Simulation summary

formula, case, functional, calculated thin-slab Eg including surface states prior to reaction [eV], calculated E_LUMO − E_HOMO of the thin slab in the TS configuration (surface states counted) [eV], calculated thin-slab Eg including surface states after reaction and desorption of any gaseous byproduct [eV]
α-cristobalite SiO2(101) with 4.9 single silanols per nm², "reaction O-GaEt2* + H2O2 → O-GaEt(OOH)* + C2H6 (co-reactant's ligand exchange; following O-H* + GaEt3 → O-GaEt2* + C2H6; the grafted Ga is bonded to one O and one OH of the surface), 1.63 nm² cell", r2SCAN+rVV10, 4.67, 5.09, 4.47